First-principles data

When MgPb2SSe2 (space group Immm, no. 71) (+3% biaxial strain in the (010) plane, other dimensions held) is calculated with DFT (PBE), the energy relative to the unstrained cell is 18.84 meV/atom and the mean in-plane stress, positive in tension is 3.403 GPa.